First-principles data

compound, case, theory, remark, result
"initially bare m-ZrO₂(1̄11) at an oxygen replacement density of 1.5 nm⁻², with 2 Br taking the place of each O", "removal of one surface atom as ZrBr4(g), surface area of 1.33 nm² per cell", RPBE//r²SCAN+rVV10, not checked against measurements; an upper bound, "E_rem, lowest value among the sites found, any ligands sourced from the surface 4.29 eV"
amorphous Ga2O3, "O atom (bonded to 3 Ga; 3.11 Å from the defect) at an O vacancy (charge 0; the missing O was bonded to 3 Ga; nearest metals Ga at 1.4 Å, Ga at 1.5 Å, Ga at 2.3 Å, Ga at 3.2 Å and Ga at 3.6 Å)", HSE06 on r²SCAN geometries, such values missed their lab check; a learned potential made the glass, ¹⁷O quadrupolar coupling constant C_Q 5.66 MHz
wurtzite AlN with Zn on 8.33% of the cation sites and Si on 8.33% of the cation sites, "(0001) film at +3% biaxial strain, one quasi-random Al40Zn4Si4N48 cell, lowest unconstrained path found for polarization reversal in 48 formula units", r²SCAN+rVV10, not checked against measurements, energy barrier for polarization reversal 78.2 meV per formula unit
amorphous indium gallium zinc oxide with an atomic ratio of In:Ga:Zn = 2:2:1, "O atom (bonded to 2 In and 1 Ga; to 3 In and 1 Ga without the defect; 1.78 Å from the defect) at interstitial H (charge -1; as a hydroxyl; nearest metals In at 2.6 Å, In at 2.6 Å, In at 2.7 Å, Ga at 2.8 Å and In at 2.8 Å)", DFT (r2SCAN), "not checked against measurements; a learned potential made the glass; it may ionize in a larger cell; metals trap two of the electrons, and in HSE06 such forms are almost never as stable as charge +1; without the cell's charged background, about 0.2 eV higher per unit of positive charge; with the core hole its sign may differ", initial-state ΔBE(O 1s) vs. the O mean in the defect-free film 0.35 eV; defect-induced initial-state shift in the O 1s binding energy of the same atom -0.58 eV
C-type scandium(III) oxide, "In_Sc center, 8a site, CN = 6 (O), d_avg = 2.12 Å", r²SCAN with HSE06 band edges, -, most positive thermodynamically stable charge state 0.00 e; lowest charge state that is stable -2 e
amorphous indium gallium zinc oxide with an atomic ratio of In:Ga:Zn = 1:2:1, nearest metal to an H on metal at an O vacancy holding one H (charge +1), HSE06 ΔSCF on r²SCAN geometries, not checked against measurements; a learned potential made the glass; some sites include a lasting rearrangement of the glass, dispersion (1 s.d.) of gallium 2p core-level shifts among the 8 such sites occupied by gallium 0.18 eV
"GaEt3 adsorbed on hydroxylated wurtzite ZnO(0001), with 5.6 bridging OH per nm²", "coverage 0.92 per nm², intact", r²SCAN+rVV10, "the slab has an unscreened polarization field; at best metastable, as a reacted form is lower in r2SCAN+rVV10; a bond of the surface opens", "deformation energy of the substrate 0.75 eV; adsorbate distortion energy 0.44 eV; interaction term of the adsorption energy, with adsorbate and surface in their deformed geometries -3.08 eV; nonlocal dispersion contribution to the adsorption energy -0.60 eV"
Si(001)-(2×1):H surface (termination intact outside the sites involved), "gain peak (mostly the symmetric Si-H stretch of SiH3 bonded to Ge) in the infrared difference spectrum (after less before, reacting groups only, field normal to the surface, 20 cm-1 line width) of the step Si2H6(g) → SiH3* + SiH3* (at neighbouring atoms of two dimers in one row (bare Si and bare Ge)), in-plane cell area of 2.4 nm²", r²SCAN+rVV10, the product may have lower forms, harmonic vibrational frequency 2202 cm^-1